Computed values

OFR2 run on Pt3Ti2Hf3 in No. 193, neutral vacant platinum site, 32 atoms per supercell, pure elements as reference (remark: doubtful: it includes the strain energy of another functional's geometry) finished: E_f = 4.64 eV
DFT (r2SCAN) run on PtVSe4, two-dimensional (2D) nanosheet finished: a-axis lattice constant = 3.604 Å, unit-cell edge length b = 5.928 Å, z_max − z_min of the atomic positions = 3.300 Å
DFT (PBEsol) run on Au4PdCa5 in No. 123 finished: bulk modulus K = 59 GPa
DFT (PBEsol) run on CuIrSrO5 in No. 15 (remark: doubtful) finished: E_f = -1.30 eV/atom
hybrid DFT (HSE06) run on Ca2CdBi2 in Cmc21, Hg substituting for Cd, 1 in 6 (remark: doubtful: it includes the strain energy of another functional's geometry) finished: substitutional energy = 0.25 eV
hybrid DFT (HSE06) run on Ir3Si in No. 140, bismuth substituting for silicon, x_Bi = 12.5% (remark: doubtful: the average over energy may be far from the value at the Fermi level itself, and can even change the other way) finished: average DOS within approximately ±0.4 eV of the Fermi level = 0.373 states/eV per atom
DFT (r2SCAN) run on gadolinium titanate in No. 227, phosphorus substituting for oxygen (next to 4 Gd), 1 of 28 replaced finished: total magnetization of the cell = 57 Bohr magnetons, largest atomic spin magnetic moment = 6.928 Bohr magnetons
OFR2 run on Sc2Pt2Ga3Al in Cm (remark: doubtful: it includes the strain energy of another functional's geometry) finished: E_f = -0.94 eV/atom
hybrid DFT (HSE06) run on CuPt4La2Si3 in No. 21, zinc substituting for platinum (site 1 of 3), 1 of 12 replaced finished: substitutional energy = 1.33 eV
HISS+SOC run on PbAl2ZrO6 in P-3m1 finished: calculated band gap = 2.35 eV
DFT (r2SCAN) run on ordered SrAg2Te0.5S1.5 in No. 38 finished: E_f = -0.90 eV/atom
hybrid DFT (HSE06) run on Ga4Cu2NiSr in No. 166 finished: average DOS within approximately ±0.4 eV of the Fermi level = 0.286 states/eV per atom